Simulation summary

Crystal; Functional; Remark; Allen-Feldman thermal conductivity at 300 K [W/(m K)]; Thermal diffusivity at 300 K [mm²/s]
non-crystalline Se-S-Ge-As (31 at.% S, 23 at.% Ge and 7 at.% As, balance Se); r²SCAN+rVV10; "a learned potential made the glass; this method failed its lab check; its conductivities tend to be low"; 0.146; 0.113
non-crystalline Se-Sb-Ge (23 at.% Sb and 10 at.% Ge, balance Se); r²SCAN+rVV10; "a learned potential made the glass; this method failed its lab check; its conductivities tend to be low"; 0.150; 0.115
non-crystalline Zr-Ti-O (cation ratio Zr:Ti = 95:5); r²SCAN+rVV10; "a learned potential made the glass; this method failed its lab check; its conductivities tend to be low"; 1.10; 0.421
non-crystalline bismuth silicon tellurium oxide (Bi/(Bi+Si+Te) = 0.21, Si/(Bi+Si+Te) = 0.1); r²SCAN+rVV10; "a learned potential made the glass; this method failed its lab check; its conductivities tend to be low"; 0.472; 0.234
non-crystalline Te-Sn (15 at.% Sn, balance Te); r²SCAN+rVV10; "a learned potential made the glass; this method failed its lab check; its conductivities tend to be low"; 0.162; 0.140
non-crystalline HfScON (30.3 at.% Hf, 6.7 at.% Sc, 47.9 at.% O and 15.1 at.% N); r²SCAN+rVV10; "a learned potential made the glass; this method failed its lab check; its conductivities tend to be low"; 0.820; 0.328
amorphous As37S39Se24; r²SCAN+rVV10; "a learned potential made the glass; this method failed its lab check; its conductivities tend to be low"; 0.157; 0.114
non-crystalline LaHfON (23.8 at.% La, 14.6 at.% Hf, 55.5 at.% O and 6.2 at.% N); r²SCAN+rVV10; "a learned potential made the glass; this method failed its lab check; its conductivities tend to be low"; 0.747; 0.341
non-crystalline silicon phosphorus calcium oxide (P/(Si+P+Ca) = 0.18, Ca/(Si+P+Ca) = 0.11); r²SCAN+rVV10; "a learned potential made the glass; this method failed its lab check; its conductivities tend to be low"; 0.810; 0.464
non-crystalline titanium aluminum tantalum oxide (Al/(Ti+Al+Ta) = 0.29, Ta/(Ti+Al+Ta) = 0.12); r²SCAN+rVV10; "a learned potential made the glass; this method failed its lab check; its conductivities tend to be low"; 1.10; 0.438
non-crystalline Ge-Te-Se (35 at.% Te and 30 at.% Se, balance Ge); r²SCAN+rVV10; "a learned potential made the glass; this method failed its lab check; its conductivities tend to be low"; 0.139; 0.110
non-crystalline Te-Ge-Sb (15 at.% Ge and 13 at.% Sb, balance Te); r²SCAN+rVV10; "a learned potential made the glass; this method failed its lab check; its conductivities tend to be low"; 0.142; 0.122
non-crystalline Se-Ge-Sn (38 at.% Ge and 5 at.% Sn, balance Se); r²SCAN+rVV10; "a learned potential made the glass; this method failed its lab check; its conductivities tend to be low"; 0.181; 0.128
non-crystalline ZrBaON (31.7 at.% Zr, 5.6 at.% Ba, 50.2 at.% O and 12.5 at.% N); r²SCAN+rVV10; "a learned potential made the glass; this method failed its lab check; its conductivities tend to be low"; 0.856; 0.370
amorphous Ge50Si20Se30; r²SCAN+rVV10; "a learned potential made the glass; this method failed its lab check; its conductivities tend to be low"; 0.261; 0.168
non-crystalline Se-As-Ge (31 at.% As and 13 at.% Ge, balance Se); r²SCAN+rVV10; "a learned potential made the glass; this method failed its lab check; its conductivities tend to be low"; 0.152; 0.114